When Sn_In + H near the a-Al₂O₃/bixbyite-In₂O₃(001) interface (depth into In₂O₃ (bixbyite) from interface 1: 0.9 Å) is calculated with TASK (remark: one site in one model; one charge is only metastable; the same calculation in HSE06 missed its lab check), the transition level above valence band of bixbyite In2O3 (+2/0) is 2.94 eV.